Calculated properties

Calculations on $\mathrm{As_{Sb}}$ (13-fold site) in Fe3 Sb2 Ti2 (R3m, no. 160) (on 1 of 8 sublattice sites) with PET-OMat-S+D3(BJ) (machine-learned potential) yield a substitution energy of -0.46 eV. With LDA, we obtain for $\mathrm{Al_{Mg}}$ in Mg1 Ni4 P2 (P4$_{2}$/mnm, no. 136) (on 1 of 4 sublattice sites) (remark: doubtful: it includes the strain energy of another functional's geometry) a substitution energy of 1.16 eV.